At the LAK on r2SCAN geometries level, a Zn atom (bonded to 4 O; 3.36 Å from the defect) at interstitial H (charge -1; as H on metal; nearest metals Zn at 1.7 Å, Zn at 1.7 Å, Zn at 1.9 Å, Zn at 3.1 Å and Zn at 3.2 Å) in amorphous In-Zn-O with In:Zn = 1:5 (remark: such values missed their lab check; a learned potential made the glass; usually not the lowest form at this charge) shows a ⁶⁷Zn C_Q of 33.1 MHz.
At the r²SCAN level, a Zn atom (bonded to 4 O; 3.65 Å from the defect) at an O vacancy (charge 0; the missing O was bonded to 3 Ga; nearest metals Ga at 2.2 Å, Ga at 2.3 Å, Ga at 2.3 Å, Zn at 2.8 Å and Ga at 3.1 Å) in In-Ga-Zn oxide (amorphous, 1:4:1 metal atomic ratio) (remark: such values missed their lab check; a learned potential made the glass; includes a lasting rearrangement of the glass) shows a ⁶⁷Zn C_Q of -28.3 MHz and a ηQ of 0.51.
At the LAK on r2SCAN geometries level, a Zn atom (bonded to 4 O; 2.67 Å from the defect) at interstitial H (charge -1; as H on metal; nearest metals Zn at 1.8 Å, Zn at 1.8 Å, Zn at 2.5 Å, Zn at 2.7 Å and In at 3.0 Å) in In-Ga-Zn oxide (amorphous, 1:1:2 metal atomic ratio) (remark: such values missed their lab check; a learned potential made the glass; usually not the lowest form at this charge) shows a ⁶⁷Zn C_Q of -20.5 MHz.
At the LAK on r2SCAN geometries level, a Zn atom (bonded to 3 O; to 4 O without the defect; 1.81 Å from the defect) at an O vacancy (charge 0; the missing O was bonded to 2 Ga and 2 Zn; nearest metals Ga at 1.3 Å, Zn at 1.8 Å, Zn at 2.0 Å, Ga at 2.4 Å and Ga at 3.2 Å) in amorphous In-Ga-Zn oxide (In:Ga:Zn = 1:2:1) (remark: such values missed their lab check; a learned potential made the glass; includes a lasting rearrangement of the glass) shows a ⁶⁷Zn C_Q of 30.2 MHz.
At the LAK on r2SCAN geometries level, a Zn atom (bonded to 4 O; 3.30 Å from the defect) at interstitial H (charge +1; as a hydroxyl; nearest metals Zn at 2.2 Å, Zn at 2.4 Å, Ga at 2.4 Å, In at 2.7 Å and Zn at 2.8 Å) in In-Ga-Zn oxide (amorphous, 1:3:6 metal atomic ratio) (remark: such values missed their lab check; a learned potential made the glass) shows a ⁶⁷Zn C_Q of -19.4 MHz.
According to LAK on r2SCAN geometries, a Zn atom (bonded to 4 O; to 5 O without the defect; 3.75 Å from the defect) at an O vacancy holding one H (charge -1; as H on metal; the missing O was bonded to 2 In and 2 Zn; nearest metals Zn at 1.9 Å, In at 2.1 Å, In at 2.3 Å, Zn at 2.7 Å and Zn at 3.2 Å) in amorphous In-Zn-O with In:Zn = 1:2 (remark: such values missed their lab check; a learned potential made the glass; it may ionize in a larger cell; metals trap two of the electrons, and in HSE06 such forms are almost never as stable as charge +1) has a ⁶⁷Zn C_Q of 23.3 MHz.
According to HSE06 on r2SCAN geometries, a Zn atom (bonded to 4 O at 1.89 to 2.07 Å) in In-Ga-Zn oxide (amorphous, 1:1:4 metal atomic ratio) (undefected host, quenched structure no. 5) (remark: such values missed their lab check; a learned potential made the glass) has a ⁶⁷Zn C_Q of -19.8 MHz.
At the r²SCAN level, a Zn atom (bonded to 4 O; 3.85 Å from the defect) at an O vacancy (charge 0; the missing O was bonded to 4 Zn; nearest metals Zn at 1.6 Å, Zn at 1.7 Å, Zn at 1.9 Å, Zn at 2.4 Å and Zn at 3.1 Å) in amorphous Ga-Zn-O with Ga:Zn = 1:5 (remark: such values missed their lab check; a learned potential made the glass) shows a ⁶⁷Zn C_Q of -13.5 MHz and a ηQ of 0.66.
At the r²SCAN level, a Zn atom (bonded to 4 O; 3.42 Å from the defect) at interstitial H (charge -1; as H on metal; nearest metals Zn at 1.6 Å, In at 2.0 Å, Zn at 2.4 Å, Zn at 2.7 Å and Zn at 3.1 Å) in amorphous In-Zn-O with In:Zn = 1:1 (remark: such values missed their lab check; a learned potential made the glass; usually not the lowest form at this charge; includes a lasting rearrangement of the glass; the sign means little, as η is near 1) shows a ⁶⁷Zn C_Q of -14.3 MHz and a ηQ of 0.97.
According to HSE06 on r2SCAN geometries, a Zn atom (bonded to 4 O; 3.69 Å from the defect) at an O vacancy holding one H (charge +1; as H on metal; the missing O was bonded to 4 Zn; nearest metals Zn at 1.9 Å, Zn at 2.0 Å, Zn at 2.0 Å, Zn at 3.0 Å and Zn at 3.5 Å) in amorphous In-Zn-O with In:Zn = 1:3 (remark: such values missed their lab check; a learned potential made the glass; the sign means little, as η is near 1) has a ⁶⁷Zn C_Q of 27.8 MHz.
At the LAK on r2SCAN geometries level, a Zn atom (bonded to 4 O; 3.95 Å from the defect) at an O vacancy (charge 0; the missing O was bonded to 3 Ga; nearest metals Ga at 1.4 Å, Ga at 1.7 Å, Ga at 2.4 Å, Zn at 3.4 Å and Zn at 3.7 Å) in amorphous Ga-Zn-O with Ga:Zn = 1:2 (remark: such values missed their lab check; a learned potential made the glass; includes a lasting rearrangement of the glass) shows a ⁶⁷Zn C_Q of 31.8 MHz.
At the LAK on r2SCAN geometries level, a Zn atom (bonded to 4 O and 1 H; to 4 O without the defect; 2.17 Å from the defect) at an O vacancy with one H 2.4 Å away (charge -1; as H on metal; the missing O was bonded to 1 In and 2 Zn; the metals nearest to the vacant site are Zn at 1.5 Å, Zn at 1.6 Å, In at 2.4 Å, Zn at 2.8 Å and Zn at 2.9 Å) in In-Ga-Zn oxide (amorphous, 5:1:6 metal atomic ratio) (remark: such values missed their lab check; a learned potential made the glass; it may ionize in a larger cell; metals trap two of the electrons, and in HSE06 such forms are almost never as stable as charge +1) shows a ⁶⁷Zn C_Q of 20.3 MHz.
According to HSE06 on r2SCAN geometries, a Zn atom (bonded to 4 O; 3.53 Å from the defect) at an O vacancy (charge 0; the missing O was bonded to 1 Ga and 2 Zn; nearest metals Ga at 1.5 Å, Zn at 1.6 Å, Zn at 1.7 Å, Zn at 3.5 Å and Zn at 3.6 Å) in amorphous Ga-Zn-O with Ga:Zn = 1:1 (remark: such values missed their lab check; a learned potential made the glass) has a ⁶⁷Zn C_Q of 29.6 MHz.
At the r²SCAN level, a Zn atom (bonded to 6 O; 3.75 Å from the defect) at interstitial H (charge -1; as H on metal; nearest metals Zn at 1.7 Å, In at 1.8 Å, Zn at 2.8 Å, Ga at 3.1 Å and In at 3.2 Å) in amorphous In-Ga-Zn oxide (In:Ga:Zn = 3:1:1) (remark: such values missed their lab check; a learned potential made the glass; usually not the lowest form at this charge) shows a ⁶⁷Zn C_Q of -15.7 MHz and a ηQ of 0.85.
According to HSE06 on r2SCAN geometries, a Zn atom (bonded to 4 O at 1.93 to 2.03 Å) in amorphous In-Ga-Zn oxide (In:Ga:Zn = 1:3:2) (defect-free, quenched sample 8) (remark: such values missed their lab check; a learned potential made the glass) has a ⁶⁷Zn C_Q of 14.5 MHz.
At the LAK on r2SCAN geometries level, a Zn atom (bonded to 4 O; 3.84 Å from the defect) at an O vacancy holding one H (charge -1; as H on metal; the missing O was bonded to 1 In, 1 Ga and 1 Zn; nearest metals Ga at 1.8 Å, Zn at 2.5 Å, In at 2.6 Å, Zn at 3.0 Å and In at 3.5 Å) in In-Ga-Zn oxide (amorphous, 4:2:3 metal atomic ratio) (remark: such values missed their lab check; a learned potential made the glass; it may ionize in a larger cell; metals trap two of the electrons, and in HSE06 such forms are almost never as stable as charge +1) shows a ⁶⁷Zn C_Q of 20.7 MHz.
At the LAK on r2SCAN geometries level, a Zn atom (bonded to 4 O; to 3 O without the defect; 2.91 Å from the defect) at an O vacancy holding two H (charge 0; as two H on metals; the missing O was bonded to 2 Ga and 1 Zn; nearest metals Ga at 2.0 Å, Zn at 2.0 Å, Ga at 2.3 Å, Ga at 3.2 Å and Ga at 3.2 Å) in amorphous Ga-Zn-O with Ga:Zn = 2:1 (remark: such values missed their lab check; a learned potential made the glass) shows a ⁶⁷Zn C_Q of -9.1 MHz.
According to HSE06 on r2SCAN geometries, a Zn atom (bonded to 5 O at 1.95 to 2.39 Å) in amorphous In-Zn oxide (In:Zn = 2:1) (defect-free, quenched sample 5) (remark: such values missed their lab check; a learned potential made the glass) has a ⁶⁷Zn C_Q of -36.4 MHz.
At the r²SCAN level, a Zn atom (bonded to 5 O; 3.69 Å from the defect) at interstitial H (charge -1; as a hydroxyl; nearest metals In at 2.4 Å, Zn at 2.4 Å, In at 2.5 Å, Ga at 2.6 Å and In at 3.1 Å) in In-Ga-Zn oxide (amorphous, 3:2:1 metal atomic ratio) (remark: such values missed their lab check; a learned potential made the glass; metals trap two of the electrons, and in HSE06 such forms are almost never as stable as charge +1) shows a ⁶⁷Zn C_Q of 24.2 MHz and a ηQ of 0.73.
According to HSE06 on r2SCAN geometries, a Zn atom (bonded to 4 O; 3.60 Å from the defect) at an O vacancy holding one H (charge -1; as H on metal; the missing O was bonded to 2 In and 1 Ga; nearest metals Ga at 1.6 Å, In at 1.6 Å, In at 2.8 Å, Ga at 3.2 Å and Zn at 3.5 Å) in amorphous In-Ga-Zn oxide (In:Ga:Zn = 2:1:2) (remark: such values missed their lab check; a learned potential made the glass; it may ionize in a larger cell; metals trap two of the electrons, and in HSE06 such forms are almost never as stable as charge +1) has a ⁶⁷Zn C_Q of -20.4 MHz.
According to HSE06 on r2SCAN geometries, a Zn atom (bonded to 4 O; 3.55 Å from the defect) at an O vacancy holding one H (charge +1; as H on metal; the missing O was bonded to 1 In and 2 Ga; nearest metals Ga at 1.6 Å, In at 2.5 Å, Ga at 2.8 Å, Ga at 2.8 Å and In at 3.2 Å) in In-Ga-Zn oxide (amorphous, 2:3:1 metal atomic ratio) (remark: such values missed their lab check; a learned potential made the glass; includes a lasting rearrangement of the glass) has a ⁶⁷Zn C_Q of 36.3 MHz.
According to HSE06 on r2SCAN geometries, a Zn atom (bonded to 4 O; 3.57 Å from the defect) at an O vacancy with one H 2.6 Å away (charge -1; as H on metal; the missing O was bonded to 1 In, 1 Ga and 1 Zn; the metals nearest to the vacant site are In at 1.5 Å, Ga at 1.6 Å, Ga at 2.6 Å, Ga at 3.5 Å and Ga at 3.6 Å) in InGaZnO4 in the amorphous phase (remark: such values missed their lab check; a learned potential made the glass; the structure isn't a minimum in HSE06; metals trap two of the electrons, and in HSE06 such forms are almost never as stable as charge +1) has a ⁶⁷Zn C_Q of 22.6 MHz.